{"formula": "a single V adatom on monolayer MoSe2", "xc": "r2SCAN+rVV10", "remark": "this method missed its lab check on barriers", "hopping diffusion barrier in the easiest direction [eV]": 0.554}
{"formula": "Ga adatom/4H-SiC(0001):H (one H on each outermost Si)", "xc": "rev-vdW-DF2", "remark": "the same calculation in r2SCAN+rVV10 missed its lab check on barriers", "hopping diffusion barrier in the easiest direction [eV]": 0.030}
{"formula": "single B adatom on the W(100) surface", "xc": "DFT (PBEsol)", "remark": "the same calculation in r2SCAN+rVV10 missed its lab check on barriers", "hopping diffusion barrier in the easiest direction [eV]": 2.127, "hopping diffusion barrier in the second easiest direction [eV]": 2.135}
{"formula": "lone Cl adatom on an octahedrally coordinated (1T) ZrS2 monolayer", "xc": "rev-vdW-DF2", "remark": "the same calculation in r2SCAN+rVV10 missed its lab check on barriers", "hopping diffusion barrier in the easiest direction [eV]": 0.362}
{"formula": "single Si atom adsorbed on TiN(111) with a complete F overlayer at the bulk-continuation N sites", "xc": "rev-vdW-DF2", "remark": "the same calculation in r2SCAN+rVV10 missed its lab check on barriers; a lower site was missed; the adatom is metastable, as it's lower once it enters or rearranges the surface; it may sink or react before it hops; functionals disagree on its spin; an idealized termination", "hopping diffusion barrier in the easiest direction [eV]": 0.198, "hopping diffusion barrier in the second easiest direction [eV]": 0.198}
{"formula": "single Si adatom on Si(100)-(2×1), with one Cl on each dimer atom", "xc": "HSE06//r2SCAN+rVV10", "remark": "the same calculation in r2SCAN+rVV10 missed its lab check on barriers; the adatom is metastable, as it's lower once it enters or rearranges the surface; it may sink or react before it hops", "hopping diffusion barrier in the easiest direction [eV]": 0.538}
{"formula": "lone Pt adatom on the H-terminated diamond(111) surface, one H per top-layer C atom", "xc": "HSE06//r2SCAN+rVV10", "remark": "the same calculation in r2SCAN+rVV10 missed its lab check on barriers; it has partly or wholly broken a bond of the surface", "hopping diffusion barrier in the easiest direction [eV]": 1.425}
{"formula": "single Fe adatom on 1L h-BN", "xc": "rev-vdW-DF2", "remark": "the same calculation in r2SCAN+rVV10 missed its lab check on barriers; a closer site of lower spin may have been missed", "hopping diffusion barrier in the easiest direction [eV]": 0.030}
{"formula": "single In adatom on the Pt(111) surface", "xc": "RPBE", "remark": "the same calculation in r2SCAN+rVV10 missed its lab check on barriers", "hopping diffusion barrier in the easiest direction [eV]": 0.072}
{"formula": "lone Si adatom on an octahedrally coordinated (1T) PtS2 monolayer", "xc": "DFT (PBEsol)", "remark": "the same calculation in r2SCAN+rVV10 missed its lab check on barriers", "hopping diffusion barrier in the easiest direction [eV]": 0.282}
{"formula": "single Fe adatom on the Ti(0001) surface", "xc": "DFT (PBEsol)", "remark": "the same calculation in r2SCAN+rVV10 missed its lab check on barriers; the program warned about an electronic state; functionals disagree on its spin", "hopping diffusion barrier in the easiest direction [eV]": 0.298}
{"formula": "single Ti adatom on 1.5% biaxially tensile-strained Ni(111)", "xc": "r2SCAN+rVV10", "remark": "not checked against measurements", "hopping diffusion barrier in the easiest direction [eV]": 0.134}
{"formula": "single P adatom on the Al(111) surface", "xc": "RPBE", "remark": "the same calculation in r2SCAN+rVV10 missed its lab check on barriers", "hopping diffusion barrier in the easiest direction [eV]": 0.374}
{"formula": "single Co adatom on bare rutile TiO2(110)", "xc": "r2SCAN+rVV10", "remark": "this method missed its lab check on barriers; the adatom is metastable, as it's lower once it enters or rearranges the surface; may depend on the cell and k-mesh; depends on the slab's thickness", "hopping diffusion barrier in the easiest direction [eV]": 0.597, "hopping diffusion barrier in the second easiest direction [eV]": 1.320}
{"formula": "single Si adatom on the Cu(110) surface", "xc": "RPBE", "remark": "the same calculation in r2SCAN+rVV10 missed its lab check on barriers", "hopping diffusion barrier in the easiest direction [eV]": 0.315, "hopping diffusion barrier in the second easiest direction [eV]": 1.433, "barrier for exchange with a surface atom [eV]": 0.279}
{"formula": "a single Fe adatom on Pd(100)", "xc": "DFT (PBEsol)", "remark": "the same calculation in r2SCAN+rVV10 missed its lab check on barriers", "hopping diffusion barrier in the easiest direction [eV]": 1.138, "barrier for exchange with a surface atom [eV]": 0.670}
{"formula": "single Pd adatom on the Au(100) surface", "xc": "r2SCAN+rVV10", "remark": "this method missed its lab check on barriers", "hopping diffusion barrier in the easiest direction [eV]": 0.948, "barrier for exchange with a surface atom [eV]": 0.369}
{"formula": "a single B adatom on Ir(100)", "xc": "DFT (PBEsol)", "remark": "the same calculation in r2SCAN+rVV10 missed its lab check on barriers", "hopping diffusion barrier in the easiest direction [eV]": 1.804}
{"formula": "N adatom on bare TaC(100)", "xc": "RPBE", "remark": "the same calculation in r2SCAN+rVV10 missed its lab check on barriers", "hopping diffusion barrier in the easiest direction [eV]": 1.418}
{"formula": "single In adatom on the Mo(211) surface", "xc": "r2SCAN+rVV10", "remark": "this method missed its lab check on barriers; the slab's magnetism may be an artefact", "hopping diffusion barrier in the easiest direction [eV]": 0.279, "hopping diffusion barrier in the second easiest direction [eV]": 1.361}
{"formula": "H/wurtzite ZnO(10-10) (single adatom, bare surface)", "xc": "HSE06//r2SCAN+rVV10", "remark": "the same calculation in r2SCAN+rVV10 missed its lab check on barriers; the program warned about an electronic state", "hopping diffusion barrier in the easiest direction [eV]": 1.136, "hopping diffusion barrier in the second easiest direction [eV]": 1.732}
{"formula": "single Cu adatom on the Ta_0.75Ge_0.25 top layer of Ta(110)", "xc": "RPBE", "remark": "not checked against measurements; the adatom is metastable, as it's lower once it enters or rearranges the surface; the clean slab's structure differs between functionals; the added element's arrangement is assumed", "hopping diffusion barrier in the easiest direction [eV]": 0.366}
{"formula": "single Co adatom on the Ru_0.75Ga_0.25 top layer of Ru(0001)", "xc": "DFT (PBEsol)", "remark": "not checked against measurements; a lower route may have been missed; the added element's arrangement is assumed", "hopping diffusion barrier in the easiest direction [eV]": 0.630}
{"formula": "single Pt adatom on 3% biaxially tensile-strained Rh(111)", "xc": "RPBE", "remark": "not checked against measurements; the program warned about an electronic state", "hopping diffusion barrier in the easiest direction [eV]": 0.144}